First-principles data

r2SCAN gives Mg2CoGa [P63/mmc] a ⟨q_Bader⟩(Mg) of 1.47 e, a ⟨q_Bader⟩(Co) of -2.07 e and a ⟨q_Bader⟩(Ga) of -0.86 e. r2SCAN predicts that Ta6InSb [Pm-3] has a ⟨q_Bader⟩(Ta) of 0.29 e, a ⟨q_Bader⟩(In) of -0.65 e and a ⟨q_Bader⟩(Sb) of -1.11 e. r2SCAN gives Al5AgPtLa [Imm2, No. 44] a ⟨q_Bader⟩(La) of 1.51 e, a ⟨q_Bader⟩(Pt) of -4.22 e, a ⟨q_Bader⟩(Ag) of -2.60 e and a ⟨q_Bader⟩(Al) of 1.06 e. r2SCAN predicts that SnGa2AuBa [Imm2, No. 44] has a ⟨q_Bader⟩(Ba) of 1.27 e, a ⟨q_Bader⟩(Au) of -1.11 e, a ⟨q_Bader⟩(Ga) of -0.07 e and a ⟨q_Bader⟩(Sn) of -0.02 e. r²SCAN+rVV10 gives Tl2ThPo3 [C2/m, No. 12] a ⟨q_Bader⟩(Th) of 1.89 e, a ⟨q_Bader⟩(Tl) of 0.40 e and a ⟨q_Bader⟩(Po) of -0.90 e. r2SCAN predicts that Rh2NiCr [Pmmm, No. 47] has a ⟨q_Bader⟩(Cr) of 0.91 e, a ⟨q_Bader⟩(Ni) of 0.10 e and a ⟨q_Bader⟩(Rh) of -0.50 e. r2SCAN predicts that AgFrGeO3 [C2/m, No. 12] has a ⟨q_Bader⟩(Fr) of 0.89 e, a ⟨q_Bader⟩(Ag) of 0.49 e, a ⟨q_Bader⟩(Ge) of 2.35 e and a ⟨q_Bader⟩(O) of -1.25 e. r2SCAN predicts that MgScAlO4 [Imma] has a ⟨q_Bader⟩(Mg) of 1.75 e, a ⟨q_Bader⟩(Sc) of 2.07 e, a ⟨q_Bader⟩(Al) of 2.56 e and a ⟨q_Bader⟩(O) of -1.60 e. r2SCAN predicts that Al3Ga6Zn2 [R-3m, No. 166] has a ⟨q_Bader⟩(Zn) of 0.09 e, a ⟨q_Bader⟩(Ga) of -0.39 e and a ⟨q_Bader⟩(Al) of 0.71 e. r2SCAN predicts that NaAcCd2O4 [I4/mmm] has a ⟨q_Bader⟩(Na) of 0.86 e, a ⟨q_Bader⟩(Cd) of 1.18 e, a ⟨q_Bader⟩(Ac) of 2.18 e and a ⟨q_Bader⟩(O) of -1.35 e. r²SCAN+rVV10 gives Ag2SbAsTe4 [P2/m] a ⟨q_Bader⟩(Ag) of 0.18 e, a ⟨q_Bader⟩(Sb) of 0.59 e, a ⟨q_Bader⟩(As) of 0.19 e and a ⟨q_Bader⟩(Te) of -0.28 e. r2SCAN predicts that AlIrHf [Pnma, No. 62] has a ⟨q_Bader⟩(Hf) of 1.72 e, a ⟨q_Bader⟩(Ir) of -3.55 e and a ⟨q_Bader⟩(Al) of 1.83 e. r2SCAN predicts that Zn2LaP2 [P-3m1, No. 164] has a ⟨q_Bader⟩(La) of 1.52 e, a ⟨q_Bader⟩(Zn) of 0.56 e and a ⟨q_Bader⟩(P) of -1.32 e. r2SCAN gives V2IrPd [Pmmn] a ⟨q_Bader⟩(V) of 1.12 e, a ⟨q_Bader⟩(Ir) of -1.42 e and a ⟨q_Bader⟩(Pd) of -0.83 e. r2SCAN gives GaPd4MgSc2 [R-3m, No. 166] a ⟨q_Bader⟩(Sc) of 1.64 e, a ⟨q_Bader⟩(Mg) of 1.57 e, a ⟨q_Bader⟩(Pd) of -1.26 e and a ⟨q_Bader⟩(Ga) of 0.19 e. r2SCAN gives Ga2AgYb [Pnma, No. 62] a ⟨q_Bader⟩(Yb) of 1.38 e, a ⟨q_Bader⟩(Ag) of -0.54 e and a ⟨q_Bader⟩(Ga) of -0.42 e. r²SCAN+U+rVV10 gives VInTl2Br6 [P-1, No. 2] a ⟨q_Bader⟩(Tl) of 0.72 e, a ⟨q_Bader⟩(In) of 0.78 e, a ⟨q_Bader⟩(V) of 1.62 e and a ⟨q_Bader⟩(Br) of -0.64 e. r2SCAN gives FeMnTiHf [F-43m, No. 216] a ⟨q_Bader⟩(Hf) of 1.06 e, a ⟨q_Bader⟩(Ti) of 1.11 e, a ⟨q_Bader⟩(Mn) of -0.93 e and a ⟨q_Bader⟩(Fe) of -1.24 e. r²SCAN+rVV10 predicts that C18H18N2O8 [P-1, No. 2] has a ⟨q_Bader⟩(C) of 0.49 e, a ⟨q_Bader⟩(H) of 0.22 e, a ⟨q_Bader⟩(O) of -1.25 e and a ⟨q_Bader⟩(N) of -1.35 e. r2SCAN predicts that Y2LaCa [R-3m, No. 166] has a ⟨q_Bader⟩(Ca) of 0.99 e, a ⟨q_Bader⟩(La) of -0.26 e and a ⟨q_Bader⟩(Y) of -0.35 e. r²SCAN+U predicts that MnSrSbO6 [P312, No. 149] has a ⟨q_Bader⟩(Sr) of 1.71 e, a ⟨q_Bader⟩(Mn) of 2.04 e, a ⟨q_Bader⟩(Sb) of 3.05 e and a ⟨q_Bader⟩(O) of -1.13 e. r2SCAN predicts that LaSrSi4N7 [P6_3mc, No. 186] has a ⟨q_Bader⟩(Sr) of 1.58 e, a ⟨q_Bader⟩(La) of 2.05 e, a ⟨q_Bader⟩(Si) of 3.12 e and a ⟨q_Bader⟩(N) of -2.30 e. r2SCAN predicts that LuF3 [P-3m1] has a ⟨q_Bader⟩(Lu) of 2.40 e and a ⟨q_Bader⟩(F) of -0.80 e. r2SCAN predicts that InAu5Ag5 [P-1, No. 2] has a ⟨q_Bader⟩(Ag) of 0.11 e, a ⟨q_Bader⟩(Au) of -0.25 e and a ⟨q_Bader⟩(In) of 0.66 e.